formula; system; functional; remark; result
isolated V⁰–V⁰ atom pair; lowest-energy state found, with respect to the isolated atoms; scalar-relativistic LDA; not checked against measurements; "interaction energy (0.5 Å apart) 991.4 eV; interaction energy (0.6 Å apart) 519.7 eV; interaction energy (0.7 Å apart) 274.7 eV; interaction energy (0.8 Å apart) 150.4 eV; interaction energy (0.9 Å apart) 83.79 eV; interaction energy (1 Å apart) 46.23 eV"
isolated neutral Br–Zr atom pair; lowest-energy state found, with respect to the isolated atoms; scalar-relativistic ωB97M-V; not checked against measurements; "interaction energy (0.7 Å apart) 678.1 eV; interaction energy (0.8 Å apart) 422.0 eV; interaction energy (0.9 Å apart) 274.1 eV; interaction energy (1 Å apart) 181.2 eV; interaction energy (1.1 Å apart) 121.2 eV; interaction energy (1.2 Å apart) 81.55 eV"
an isolated pair of neutral V and Lu atoms; lowest electronic state found, relative to the separate atoms; scalar-relativistic r2SCAN; "not checked against measurements; r2SCAN's free V atom has a configuration that isn't the lowest in CCSD(T)"; "interaction energy (1.6 Å apart) 5.411 eV; interaction energy (1.8 Å apart) 1.295 eV; interaction energy (2 Å apart) -0.295 eV; interaction energy (2.2 Å apart) -1.293 eV"
isolated neutral Al–Au atom pair; lowest-energy state found, with respect to the isolated atoms; scalar-relativistic Hartree-Fock; not checked against measurements; "interaction energy (0.6 Å apart) 836.6 eV; interaction energy (0.7 Å apart) 497.0 eV; interaction energy (0.8 Å apart) 309.0 eV; interaction energy (0.9 Å apart) 196.0 eV; interaction energy (1 Å apart) 124.5 eV; interaction energy (1.1 Å apart) 79.58 eV"
isolated neutral Ge–Ba atom pair; lowest-energy state found, with respect to the isolated atoms; scalar-relativistic LDA; not checked against measurements; "interaction energy (2.2 Å apart) -0.518 eV; interaction energy (2.4 Å apart) -1.321 eV; interaction energy (2.6 Å apart) -1.868 eV"
isolated neutral Ca–Os atom pair; lowest-energy state found, with respect to the isolated atoms; scalar-relativistic LDA; not checked against measurements; "interaction energy (0.3 Å apart) 8633.2 eV; interaction energy (0.35 Å apart) 5773.6 eV; interaction energy (0.4 Å apart) 3966.1 eV; interaction energy (0.45 Å apart) 2781.5 eV; interaction energy (0.5 Å apart) 1999.0 eV; interaction energy (0.6 Å apart) 1102.3 eV"
isolated neutral Ge–Sr atom pair; lowest-energy state found, with respect to the isolated atoms; scalar-relativistic Hartree-Fock; not checked against measurements; "interaction energy (2.2 Å apart) 2.267 eV; interaction energy (2.4 Å apart) 0.377 eV; interaction energy (2.6 Å apart) -0.640 eV"
isolated neutral Rh–Ag atom pair; lowest-energy state found, with respect to the isolated atoms; scalar-relativistic Hartree-Fock; not checked against measurements; "interaction energy (0.8 Å apart) 577.4 eV; interaction energy (0.9 Å apart) 347.3 eV; interaction energy (1 Å apart) 218.0 eV; interaction energy (1.1 Å apart) 141.6 eV; interaction energy (1.2 Å apart) 93.36 eV; interaction energy (1.3 Å apart) 62.44 eV"
isolated neutral Ta–Ir atom pair; lowest-energy state found, with respect to the isolated atoms; scalar-relativistic ωB97M-V; not checked against measurements; interaction energy (1 Å apart) 277.5 eV
isolated neutral Fe–In atom pair; lowest-energy state found, with respect to the isolated atoms; scalar-relativistic MP2; not checked against measurements; "interaction energy (0.8 Å apart) 365.4 eV; interaction energy (0.9 Å apart) 233.9 eV; interaction energy (1 Å apart) 151.6 eV; interaction energy (1.1 Å apart) 99.63 eV; interaction energy (1.8 Å apart) 4.764 eV; interaction energy (2 Å apart) 1.652 eV"
an isolated pair of neutral Li and Br atoms; lowest electronic state found, relative to the separate atoms; scalar-relativistic PBE0; not checked against measurements; "interaction energy (0.35 Å apart) 637.7 eV; interaction energy (0.4 Å apart) 470.3 eV; interaction energy (0.45 Å apart) 350.7 eV; interaction energy (0.5 Å apart) 262.6 eV; interaction energy (0.6 Å apart) 150.9 eV; interaction energy (0.7 Å apart) 91.31 eV"
isolated neutral Sc–Y atom pair; lowest-energy state found, with respect to the isolated atoms; scalar-relativistic ωB97M-V; not checked against measurements; "interaction energy (0.6 Å apart) 836.1 eV; interaction energy (0.7 Å apart) 512.9 eV; interaction energy (0.8 Å apart) 320.9 eV; interaction energy (0.9 Å apart) 201.9 eV; interaction energy (1 Å apart) 131.0 eV; interaction energy (1.1 Å apart) 86.00 eV"
an isolated pair of neutral Sr and Pd atoms; lowest electronic state found, relative to the separate atoms; scalar-relativistic LDA; not checked against measurements; interaction energy (2.2 Å apart) -3.090 eV
isolated neutral S–Ca atom pair; lowest-energy state found, with respect to the isolated atoms; scalar-relativistic CCSD(T); not checked against measurements; "interaction energy (1.8 Å apart) 0.760 eV; interaction energy (2 Å apart) -1.925 eV"
isolated neutral Mg–Kr atom pair; lowest-energy state found, with respect to the isolated atoms; scalar-relativistic CCSD(T); not checked against measurements; "interaction energy (0.5 Å apart) 908.3 eV; interaction energy (0.6 Å apart) 530.5 eV; interaction energy (0.7 Å apart) 312.6 eV; interaction energy (0.8 Å apart) 193.8 eV; interaction energy (0.9 Å apart) 127.5 eV; interaction energy (1 Å apart) 88.00 eV"
isolated neutral F–Sc atom pair; lowest-energy state found, with respect to the isolated atoms; scalar-relativistic Hartree-Fock; not checked against measurements; "interaction energy (0.9 Å apart) 50.18 eV; interaction energy (1 Å apart) 30.90 eV; interaction energy (1.1 Å apart) 18.45 eV; interaction energy (1.2 Å apart) 9.978 eV; interaction energy (1.3 Å apart) 4.190 eV; interaction energy (1.4 Å apart) 0.397 eV"